DFT results

TASK predicts that a neutral vacant antimony site (VSb) (3-fold site) in KSb2Se4 (space group No. 2) (28-atom host supercell) has a theoretical widest gap near the Fermi level of 1.312 eV and a theoretical gap between filled and empty levels of 0.000 eV.